Computed values

crystal  system  functional  remark  result
gaseous Rh(MeCp)(C4H6)  name: (butadiene)(methylcyclopentadienyl)rhodium  ωB97X-D3(BJ)  -  shortest center-to-ligand Rh-C distance 2.090 Å; longest Rh–C distance from the central atom to a ligand 2.264 Å; C4H6-Rh-MeCp angle 175 degrees
gaseous RhMe(CO)4  name: tetracarbonyl(methyl)rhodium  ωB97X-D3(BJ)  -  shortest center-to-ligand Rh-C distance 1.959 Å; longest Rh–C distance from the central atom to a ligand 2.133 Å; θ_min(C–Rh–C) 84 degrees; widest C–Rh–C angle 180 degrees
gaseous RhCp(N2)⁻  doublet, anion of: (cyclopentadienyl)(dinitrogen)rhodium  ωB97X-D3(BJ)  -  shortest center-to-ligand Rh-C distance 2.286 Å; longest Rh–C distance from the central atom to a ligand 2.411 Å; distance from the rhodium centre to a ligand nitrogen atom 1.869 Å; Cp–Rh–N bond angle 152 degrees
gaseous RhCp(CO)(py)⁺  doublet, cation of: carbonyl(cyclopentadienyl)(pyridine)rhodium  ωB97X-D3(BJ)  -  shortest center-to-ligand Rh-C distance 1.932 Å; longest Rh–C distance from the central atom to a ligand 2.244 Å; Rh–N distance 2.100 Å; C–Rh–Cp(centroid) angle 130 degrees; C-Rh-N bond angle 95 degrees; Cp–Rh–N bond angle 134 degrees
gaseous Rh(C5Me5)(CO)  name: carbonyl(pentamethylcyclopentadienyl)rhodium  ωB97X-D3(BJ)  a ground state's spin is unsure  shortest center-to-ligand Rh-C distance 1.847 Å; longest Rh–C distance from the central atom to a ligand 2.294 Å; C-Rh-C5Me5 angle 137 degrees
gaseous Rh(allyl)(CO)⁻  doublet, anion of: (allyl)(carbonyl)rhodium  ωB97X-D3(BJ)  -  shortest center-to-ligand Rh-C distance 1.818 Å; longest Rh–C distance from the central atom to a ligand 2.253 Å; C-Rh-allyl angle 140 degrees
gaseous RhCp(NMe3)⁺  doublet, cation of: (cyclopentadienyl)(trimethylamine)rhodium  ωB97X-D3(BJ)  -  shortest center-to-ligand Rh-C distance 2.137 Å; longest Rh–C distance from the central atom to a ligand 2.239 Å; Rh–N distance 2.103 Å; Cp–Rh–N bond angle 139 degrees
gaseous Rh(CH2CHCHCH2)Cp  -  PBE0-D3(BJ)  -  minimum Rh–C distance between the central atom and the ligands 2.091 Å; maximum rhodium-carbon bond distance, central atom to ligand 2.263 Å; q_IAO(Rh) of the central atom 0.71 e; atoms-in-molecules (AIM) charge of the central Rh 0.49 e